* MoCu2O4 (R-3), temperature: 300: Boltzmann equation in PET-MAD, on a structure that the potential relaxed and DFT didn't mean width of the phonons, as a share of their frequency, at 300 K by the Boltzmann equation in a learned potential 23.40 %
* IrReWB6 (Ama2): r²SCAN shear modulus 250 GPa, Young's modulus 600 GPa
* YGeSiH4BrF2 (P2/m): r²SCAN net moment 0.00 μB per atom
* Ti2CO (R-3m): r²SCAN shear modulus 147 GPa, Young's modulus 366 GPa
* Nb12Zr2N (P4mm), spin-orbit: if heavy: r²SCAN logarithmic mean energy of the phonons that couple in r2SCAN, with any correction for spin-orbit coupling 12.1 meV, London penetration depth without defects in r2SCAN, with any correction for spin-orbit coupling 52 nm, coherence length without defects in r2SCAN, with any correction for spin-orbit coupling 15 nm, spread of the superconducting gap over the Fermi surface in r2SCAN, with any correction for spin-orbit coupling 27 %, product of λ and the phonons' mean square energy in r2SCAN, with any correction for spin-orbit coupling 363 meV², thermodynamic critical field at 0 K 304 mT
* NH4In4IBr4 (Cm): r2SCAN+rVV10 bulk modulus 16 GPa
* SnRb2Br2F2 (Pnma): DD-r2SCANH with spin-orbit coupling calculated band gap 6.04 eV
* KCr3Te3 (P63/m): r²SCAN energy of formation -0.56 eV per atom
* HgCsSb (I4/mmm): r²SCAN density 4.29 g/cm³, energy above competing phases 114 meV/atom, cohesive energy 1.60 eV/atom
* ScSbO4 (I-4m2): r2SCAN, quasi-harmonic to first order mean linear thermal expansion at 300 K by r2SCAN 2.6 10⁻⁶/K, mean linear thermal expansion from 300 to 1000 K by r2SCAN 4.0 10⁻⁶/K, mean Grüneisen parameter at 300 K by r2SCAN 0.55, thermal pressure coefficient at 300 K by r2SCAN 1.24 MPa/K
* Be2GeO4 (P21/c): Boltzmann equation in r2SCAN share of the lattice thermal conductivity that is tunnelling between modes at 300 K by the Boltzmann equation in r2SCAN 0.99 %, ratio of the best direction's lattice thermal conductivity to the worst's at 300 K by the Boltzmann equation in r2SCAN 1.90, lattice thermal conductivity in its worst direction at 300 K by the Boltzmann equation in r2SCAN 19.39 W/(m K), mean width of the phonons, as a share of their frequency, at 300 K by the Boltzmann equation in r2SCAN 0.53 %, mean lattice thermal conductivity at 300 K by the Boltzmann equation in r2SCAN 28.16 W/(m K)
* Ca5Sb2Te2 (Cmce): r2SCAN+rVV10 lattice thermal conductivity along a at 300 K by the Boltzmann equation in r2SCAN 1.18 W/(m K), lattice thermal conductivity along b at 300 K by the Boltzmann equation in r2SCAN 0.95 W/(m K), lattice thermal conductivity along c at 300 K by the Boltzmann equation in r2SCAN 1.13 W/(m K), free path beyond which half of the heat is carried at 300 K by the Boltzmann equation in r2SCAN 16.6 nm, mean lattice thermal conductivity with one isotope of each element at 300 K by the Boltzmann equation in r2SCAN 1.10 W/(m K), share of the heat-carrying phonons' scattering that is by four-phonon collisions at 300 K by the Boltzmann equation in r2SCAN 9.0 %
* Hg3Ag (P-6m2), (10-11) surface plane: r²SCAN surface energy 0.24 J/m²
* CaAs2O6 (C2/c): r²SCAN net moment 0.00 μB per atom
* AuCu9Ca2 (Imm2): r²SCAN net moment 0.00 μB per atom
* Pd2RhTh (P4/mmm), spin-paired calculation: r2SCAN+rVV10 energy of formation -0.91 eV per atom
* NiZrGe half-Heusler, (211) surface plane, spin-paired calculation: r²SCAN (remark: may be polar) surface energy 2.35 J/m²
* yttrium platinum antimonide (F-43m), temperature: 300: Boltzmann equation in PET-MAD, on a structure that the potential relaxed and DFT didn't share of the lattice thermal conductivity that is tunnelling between modes at 300 K by the Boltzmann equation in a learned potential 1.29 %, share of the heat-carrying phonons' scattering that is by four-phonon collisions at 300 K by the Boltzmann equation in a learned potential 4.9 %, free path beyond which half of the heat is carried at 300 K by the Boltzmann equation in a learned potential 57.2 nm, lattice thermal conductivity along a at 300 K by the Boltzmann equation in a learned potential 3.66 W/(m K), lattice thermal conductivity along b at 300 K by the Boltzmann equation in a learned potential 3.66 W/(m K), lattice thermal conductivity along c at 300 K by the Boltzmann equation in a learned potential 3.66 W/(m K)
* Hg2AgPO4 (Pbam): r²SCAN energy of formation -1.31 eV per atom
* Pt3Sr3As2 (R-3m): HSE net moment 0.00 μB per atom
* CaGeSi (P-6m2): r²SCAN ratio of the second-greatest to the greatest of the three principal plasma energies 1, share of sunlight that a flat surface absorbs 33 %, transmittance of daylight through a film 10 nm thick 37 %, plasmonic quality −ε1/ε2 at 555 nm 1.06, reflectance at 555 nm 57 %, contrast of the reflectance between polarisations at 555 nm 57 points
* VTi4CN4 (R3m): r²SCAN largest atomic moment 0.70 μB, magnetisation 0.00 T, size of the spin polarisation at Fermi level 0.00 %, lead of parallel spins over the best other order -36.6 meV per magnetic atom
* digallium pentatelluride (Pnnm), (010) surface plane: r2SCAN+rVV10 (remark: may be polar) surface energy 0.68 J/m²
* RhVGe (F-43m), temperature: 300, grain: 20: r2SCAN+rVV10 lattice thermal conductivity in its best direction at 300 K by the Boltzmann equation in r2SCAN 29.79 W/(m K), mean lattice thermal conductivity with one isotope of each element at 300 K by the Boltzmann equation in r2SCAN 31.04 W/(m K), share of the heat-carrying phonons' scattering that is by four-phonon collisions at 300 K by the Boltzmann equation in r2SCAN 4.1 %, free path beyond which half of the heat is carried at 300 K by the Boltzmann equation in r2SCAN 100.6 nm, lattice thermal conductivity along a at 300 K by the Boltzmann equation in r2SCAN 29.79 W/(m K), lattice thermal conductivity along b at 300 K by the Boltzmann equation in r2SCAN 29.79 W/(m K)